Simulation summary

Task: estimate the r²SCAN result for Sc2Rh5P2 (space group P4/mmm).
Answer: electrons per atom (filled shells, Sc 3d) 1.7, band centre from the Fermi level (filled shells, Sc 3d) -2.50 eV, electrons per atom (filled shells, Rh 4d) 8.3, band centre from the Fermi level (filled shells, Rh 4d) -2.78 eV, electrons per atom (filled shells, P 3p) 3.5 and band centre from the Fermi level (filled shells, P 3p) -5.45 eV

Q: What does r²SCAN give for Ga3Ru4Ti2 (space group #164)?
A: The absorption of a small sphere in water (400 to 700 nm) is 7.1 μm²/μm³ and the absorption of a small sphere in water (700 to 1350 nm) is 2.3 μm²/μm³.

Q: What does r2SCAN+rVV10 give for PbSrRb2Br6 (space group #14)?
A: The mean Bader basin volume (Rb) is 29.3 Å³, the mean Bader basin volume (Sr) is 19.3 Å³, the mean Bader basin volume (Pb) is 25.0 Å³ and the mean Bader basin volume (Br) is 44.2 Å³.

Q: What does r²SCAN give for copper diselenide (space group #12)?
A: The colour CIELAB (L*) is 64, the colour CIELAB (a*) is 2, the colour CIELAB (b*) is -1 and the colour CIELAB (C*) is 2.